DFT results

At the r2SCAN+D3(BJ) level, NbW3Se7Te in P3m1 (+1.5% uniaxial strain along [1-100]) shows a volume of 21.6 Å³/atom.
According to DFT-r2SCAN, KInBa2Br6 in R3 has a formation energy of -2.12 eV/atom.